Calculated properties

## bare Ru(0001) surface, (cyclopentadienyl)tris(dimethylamido)hafnium adsorbed on a full inhibitor layer of benzenethiol (bound by PhSH → C6H5* + S* + ½ H2; 1.9 per nm²), less one molecule per cell,, 1.57 nm² cell
r2SCAN+rVV10 results
remark: not checked against measurements
molecular adsorption energy (negative if bound): -2.17 eV

## Nb [Im-3m], free-standing 2.97 nm thick (111) film, 31 atomic layers
DFT-r2SCAN results
remark: not checked against measurements
excess energy over the bulk crystal (0 K): 0.191 eV/atom
excess energy per nominal surface area (0 K): 2.48 J/m²

## reaction Co(iPr-amd)* → Co(CH3CH(CH2)NC(CH3)NCH(CH3)CH3)* + H* on Co/Si-terminated CoSi(100), iPr-amd: N,N'-diisopropylacetamidinate
RPBE//rev-vdW-DF2 results
activation barrier from the adsorbed reactant: 1.15 eV

## Ta(NtBu)(NEt2)3 adsorbed on TiN(111), with a full layer of O in the places of the next N, coverage 0.68 per nm², intact
r2SCAN+rVV10 results
remark: an idealized termination; a bond of the surface opens
deformation energy of the surface: 1.52 eV
deformation energy of the adsorbate: 0.71 eV
interaction energy of the deformed adsorbate and surface: -4.31 eV
nonlocal dispersion term of the adsorption energy: -1.00 eV

## vacancy-compensated In-doped Pca2₁ Hf0.5Zr0.5O2, In on 18.8% of cation sites and vacancies on 4.69% of O sites, stress-free, one quasi-random Hf13Zr13In6O61 cell
r2SCAN+rVV10 results
remark: the polar phase is strongly distorted; a more distorted form of the stress-free polar phase is lower
mean Bader charge of In: 2.00 e
mean Bader charge of Hf: 2.72 e
mean Bader charge of Zr: 2.68 e
mean Bader charge of O: -1.35 e

## gas-phase ion-pair formation e⁻ + AlBr3(PMe3) → AlBr3⁻ + PMe3⁺ + e⁻
ωB97M-V//ωB97X-D3(BJ) results
remark: not checked against measurements
thermochemical threshold energy at 0 K: 7.91 eV

## a-CoSi2, melt-quenched, atoms at rest
r2SCAN + Kubo-Greenwood on PBEsol geometries results
remark: this method missed its lab check on glasses; the true value may be far higher, owing to localization; such Si-rich glasses come out far too low; not fully relaxed; a learned potential made the glass
residual resistivity: 325 μΩ cm

## monoclinic ZrO2 [P21/c, no. 14], C_O, charge +1, spin 1/2, on the O site with 3 Zr at a mean 2.09 Å, about C1 symmetry, nucleus: Zr with 6 O at 2.05 to 2.30 Å and 1 C at 2.50 Å, 2.5 Å from the atom with the most spin
DD-PBE0 on HSE06 geometries results
remark: this charge is never the stable one
quadrupole coupling eQVzz/h of ⁹¹Zr: -31.5 MHz
net spin on the atom (in its Voronoi cell): 0.095 electrons

## bare Si0.5Ge0.5(100) in the p(2×2) buckled-dimer reconstruction, (tert-butyl)phosphine adsorbed, 1.22 nm² cell
rev-vdW-DF2//r2SCAN+rVV10 results
remark: not checked against measurements; one random arrangement of the alloy
molecular adsorption energy (negative if bound): -1.52 eV

## Si2N2O [Cmc21, no. 36], Al_i, in the lowest form on its migration path
DFT-r2SCAN results
remark: not checked against measurements
relaxation volume (charge +1, Fermi level at the valence band top): 10.2 Å³
relaxation volume (charge +1, Fermi level at the conduction band bottom): 20.9 Å³

## amorphous InGaZnO4, Zn atom (bonded to 4 O; 3.28 Å from the defect) at an O vacancy holding one H (charge -1; as H on metal; the missing O was bonded to 2 Ga and 2 Zn; nearest metals Zn at 2.0 Å, Ga at 2.0 Å, Zn at 2.0 Å, Ga at 2.4 Å and Zn at 3.3 Å)
DFT-r2SCAN results
remark: not checked against measurements; a learned potential made the glass; metals trap two of the electrons, and in HSE06 such forms are almost never as stable as charge +1; without the cell's charged background, about 0.2 eV higher per unit of positive charge; with the core hole its sign may differ
initial-state Zn 1s binding-energy shift (relative to its element's mean in the defect-free film): 0.08 eV
initial-state Zn 1s binding-energy shift (relative to the same atom without the defect): -0.04 eV

## hydrogenated amorphous silicon carbon nitride (SiCN:H) with 39 at.% H (model composition Si36N22C28H54), reaction Si-CH3 + HBr → Si-Br + CH4 of one molecule with one Si-CH3 bond, at one 1.86 Å bond picked as typical, with the attacked Si bonded to 2 N and 2 C, and the leaving C to 3 H and 1 Si at angles of 110°, 111° and 112° to the bond, in the product
r2SCAN+rVV10 results
remark: the glass is a bond-switching model
distance from the attacked Si to the molecule's Br: 2.24 Å

## Cl substituting for Ru at the Σ3 (112)[1-10] symmetric tilt grain boundary in CsCl-type RuAl, 1.15 solute atoms per nm²
DFT-PBEsol results
remark: not checked against measurements
segregation energy from the same sort of site in bulk RuAl (negative if bound) (most stable site): -0.92 eV

## monoclinic HfO2, La_Hf-V_O pair, charge -2, spin 1/2, on the O site with 3 Hf at a mean 2.08 Å, about C1 symmetry, nucleus: Hf with 7 O at 2.10 to 2.24 Å, 3.27 Å from the atom with the most spin
DFT-HSE06 results
remark: hardly checked against measurements for such a metal; the orbital term is left out, and may be large; the isotropic part lacks core polarization
principal ¹⁷⁷Hf hyperfine value (smallest in size): -4.07 MHz
principal ¹⁷⁷Hf hyperfine value (middle in size): -16.9 MHz
principal ¹⁷⁷Hf hyperfine value (largest in size): -18.2 MHz

## NiSi2 [Fm-3m, no. 225], freestanding 0.62 nm thick membrane with (111) surface orientation, made, 6 atomic layers, both faces Si-terminated and cut 0.78 Å above the next Ni layer, with 8 O atoms/nm² adsorbed in an ordered layer on the top face, 300 K, current along [10-1]
PBEsol on rescaled r2SCAN geometries results
remark: not checked against measurements
ballistic conductance per width: 3.54 G₀/nm
ballistic conductance per cross-sectional area: 0.441 ×10¹⁵ S/m²
ratio to the bulk's ballistic conductance per area: 0.755
ratio to the bulk's conductivity (at the same constant relaxation time): 0.689

## gaseous RuH, name: ruthenium monohydride
ωB97M-V//ωB97X-D3(BJ) results
remark: not checked against measurements; not a one-electron transition, so may not be a spectrum's first strong band
vertical ionization energy: 8.24 eV